Compound, Symmetry, System, Theory, Calculated energy band gap [eV], measured
MgPd5, Cmmm, -, HSE06 hybrid DFT, 0.00, -
ordered Cd0.5Hg0.5S, R3m, under an applied pressure of 1.5 GPa, TASK, 1.12, -
In3Ga3AlP7, R3m, -, HSE06 hybrid DFT, 1.80, -
ordered Si0.5Ge0.5, Cm, -, HISS, 1.27, "Si0.5Ge0.5 (alloy, amorphous): optical gap 1.45 eV (film, hydrogenated a-Si,Ge:H, about 50 at.% Ge, glow discharge, Tauc plot)"
ordered Mg0.5Zn0.5S0.25Te0.75, Pmm2, -, evGW@r2SCAN, 2.76, -
TiAl3-type TaPd3, -, +1.2% [100] uniaxial strain, WC, 0.00, -
Ba2MgP2, Cmc21, -, DD-r2SCANH, 1.90, -
V4LiCuC2, P-6m2, -, HISS, 0.00, -
ordered In0.5Ga0.5S, C2/c, -, PBE0, 1.47, -
RuIn3, P42/mnm, "+2% biaxial strain in the (110) plane, other dimensions held", HSE03, 0.45, -
SrCaRhGa, R3m, -, HISS+SOC, 0.00, -
Ba2AlNbO6, Fm-3m, -, GW (G₀W₀@HSE06), 5.16, -
NiCu3In2, P-3m1, -, AM05, 0.00, -
ZrTiNi2Ge2, R3m, -, DFT (PBEsol), 0.68, -
WMo3SSe7, P3m1, at 4.5 GPa, evGW0@r2SCAN, 0.81, -
HfMo2N, Cmmm, -, DFT-LDA, 0.00, -
Mg2RuGa, P63/mmc, -, HSE12s, 0.00, -
NaY2AgSe4, P2/m, -, DD-r2SCANH, 2.89, -
ordered In0.4Al0.6As0.8Sb0.2, Cm, -, DFT-LDA, 0.50, -
Mn2Co3Al, Cmmm, -, HSE06 hybrid DFT, 0.00, -
ordered BeZn0.5Cd0.5Se2, Pm, -, r2SCAN+D3(BJ)-ATM, 2.35, -
titanium(IV) carbide, Immm, keeping the TiB lattice, DFT-LDA, 0.00, -
ordered La3CuSi0.5Ge0.5Se7, P3, -1.2% [1-100] uniaxial strain, HSE06 hybrid DFT, 2.39, -
Cu2ZnZrSe4, I-42m, +3% shear strain between [001] and [100], HSE12, 2.12, -